At the r2SCAN+rVV10 level, BiCdSb (space group #5) shows a Bader partial charge averaged over Cd sites of 0.17 e, a Bader partial charge averaged over Bi sites of 0.01 e and a Bader partial charge averaged over Sb sites of -0.18 e.
According to r2SCAN, LaBS₃ (space group #11) has a Bader partial charge averaged over La sites of 1.99 e, a Bader partial charge averaged over B sites of 1.77 e and a Bader partial charge averaged over S sites of -1.25 e.
At the r2SCAN level, YBi(PO4)2 (space group I-4m2) shows a Bader partial charge averaged over Y sites of 2.36 e, a Bader partial charge averaged over Bi sites of 2.19 e, a Bader partial charge averaged over P sites of 3.87 e and a Bader partial charge averaged over O sites of -1.54 e.
According to r2SCAN+rVV10, PdRb₂CsCl₅ (space group #127) has a Bader partial charge averaged over Cs sites of 0.88 e, a Bader partial charge averaged over Rb sites of 0.85 e, a Bader partial charge averaged over Pd sites of 0.64 e and a Bader partial charge averaged over Cl sites of -0.65 e.
According to r2SCAN, WV₂ (space group #164) has a Bader partial charge averaged over V sites of 0.55 e and a Bader partial charge averaged over W sites of -1.11 e.
According to r2SCAN+rVV10, PtCs₅O₂Se (space group #123) has a Bader partial charge averaged over Cs sites of 0.77 e, a Bader partial charge averaged over Pt sites of -0.02 e, a Bader partial charge averaged over O sites of -1.18 e and a Bader partial charge averaged over Se sites of -1.48 e.
At the r2SCAN+rVV10 level, Ca5As2 (space group P-1) shows a Bader partial charge averaged over Ca sites of 1.12 e and a Bader partial charge averaged over As sites of -2.30 e.
According to r2SCAN, RhPS (space group #198) has a Bader partial charge averaged over Rh sites of 0.26 e, a Bader partial charge averaged over P sites of 0.31 e and a Bader partial charge averaged over S sites of -0.57 e.
At the r2SCAN+U level, WTaMg₂O₆ (space group #146) shows a Bader partial charge averaged over Mg sites of 1.76 e, a Bader partial charge averaged over Ta sites of 3.00 e, a Bader partial charge averaged over W sites of 2.05 e and a Bader partial charge averaged over O sites of -1.43 e.
According to r2SCAN, RuLaCa₂Ba (space group #123) has a Bader partial charge averaged over Ba sites of 0.58 e, a Bader partial charge averaged over Ca sites of 1.00 e, a Bader partial charge averaged over La sites of 0.59 e and a Bader partial charge averaged over Ru sites of -3.05 e.
According to r2SCAN+rVV10, C₂₂H₁₈CuN₂O₁₈Yb₂ (space group #2) has a Bader partial charge averaged over N sites of -1.33 e, a Bader partial charge averaged over H sites of 0.21 e, a Bader partial charge averaged over Yb sites of 2.25 e, a Bader partial charge averaged over Cu sites of 1.21 e, a Bader partial charge averaged over C sites of 0.72 e and a Bader partial charge averaged over O sites of -1.27 e.
According to r2SCAN+rVV10, C₁₄H₁₀AgN₅O₃S₂ (space group #13) has a Bader partial charge averaged over Ag sites of 0.65 e, a Bader partial charge averaged over C sites of 0.27 e, a Bader partial charge averaged over O sites of -0.58 e, a Bader partial charge averaged over N sites of -0.89 e, a Bader partial charge averaged over H sites of 0.13 e and a Bader partial charge averaged over S sites of 0.24 e.
At the r2SCAN+rVV10 level, Bi₂Au₂Ba₃ (space group #12) shows a Bader partial charge averaged over Ba sites of 1.28 e, a Bader partial charge averaged over Au sites of -0.81 e and a Bader partial charge averaged over Bi sites of -1.10 e.
At the r2SCAN+rVV10 level, C12H30I4N2 (space group C2/m) shows a Bader partial charge averaged over C sites of 0.16 e, a Bader partial charge averaged over H sites of 0.06 e, a Bader partial charge averaged over N sites of -1.05 e and a Bader partial charge averaged over I sites of -0.37 e.
At the r2SCAN+rVV10 level, NaTl2InCl6 (space group I4/m) shows a Bader partial charge averaged over Na sites of 0.88 e, a Bader partial charge averaged over Tl sites of 0.79 e, a Bader partial charge averaged over In sites of 1.77 e and a Bader partial charge averaged over Cl sites of -0.71 e.
At the r2SCAN level, Mn₃CAs (space group #63) shows a Bader partial charge averaged over Mn sites of 0.86 e, a Bader partial charge averaged over C sites of -1.57 e and a Bader partial charge averaged over As sites of -1.00 e.
At the r2SCAN+rVV10 level, C₈H₂₄As₆BiN₂RbS₁₂ (space group #148) shows a Bader partial charge averaged over Rb sites of 0.85 e, a Bader partial charge averaged over Bi sites of 1.39 e, a Bader partial charge averaged over C sites of 0.22 e, a Bader partial charge averaged over As sites of 0.86 e, a Bader partial charge averaged over N sites of -1.06 e and a Bader partial charge averaged over H sites of 0.08 e.
At the r2SCAN level, Ni₆YP₄ (space group #187) shows a Bader partial charge averaged over Y sites of 1.71 e, a Bader partial charge averaged over Ni sites of 0.13 e and a Bader partial charge averaged over P sites of -0.62 e.
According to r2SCAN, Pd5Pt2Au2 (space group P-1) has a Bader partial charge averaged over Pd sites of 0.08 e, a Bader partial charge averaged over Pt sites of -0.14 e and a Bader partial charge averaged over Au sites of -0.07 e.
According to r2SCAN+rVV10, C₄H₆N₄O₄ (space group #2) has a Bader partial charge averaged over C sites of 0.93 e, a Bader partial charge averaged over H sites of 0.40 e, a Bader partial charge averaged over O sites of -0.74 e and a Bader partial charge averaged over N sites of -0.78 e.
At the r2SCAN level, Li₂HPO₄ (space group #31) shows a Bader partial charge averaged over Li sites of 0.90 e, a Bader partial charge averaged over H sites of 0.64 e, a Bader partial charge averaged over P sites of 3.85 e and a Bader partial charge averaged over O sites of -1.58 e.
At the r2SCAN+rVV10 level, C₁₂H₃₂Cl₂CuN₄O₈ (space group #2) shows a Bader partial charge averaged over N sites of -1.09 e, a Bader partial charge averaged over H sites of 0.09 e, a Bader partial charge averaged over Cu sites of 1.00 e, a Bader partial charge averaged over C sites of 0.19 e, a Bader partial charge averaged over O sites of -1.06 e and a Bader partial charge averaged over Cl sites of 3.30 e.
At the r2SCAN level, V5Se4 (space group C2/m) shows a Bader partial charge averaged over V sites of 0.90 e and a Bader partial charge averaged over Se sites of -1.12 e.
At the r2SCAN+U+rVV10 level, Rb2KTiBr6 (space group Pmmn) shows a Bader partial charge averaged over Rb sites of 0.88 e, a Bader partial charge averaged over K sites of 0.83 e, a Bader partial charge averaged over Ti sites of 1.82 e and a Bader partial charge averaged over Br sites of -0.74 e.